Computed values

1T-platinum diselenide (P-3m1) (ε_biax = -3% in the (0001) plane) was studied in PBE+D3(BJ), where its length of lattice vector a equals 3.659 Å, its c lattice constant equals 5.029 Å, its D_calc equals 10.06 g/cm³, its mean nearest-neighbour (NN) spacing equals 2.505 Å, its shortest bond length from Pt to its first coordination sphere equals 2.505 Å and its first-shell Pt bond distance (max.) equals 2.505 Å. Measurements on unstrained PtSe2 (Cd(OH)2 type, P-3m1) find a = 3.728, c = 5.081 Å (293 K, X-ray powder diffraction). Measurements on unstrained PtSe2 (P-3m1) find a density of 9.53 g/cm³.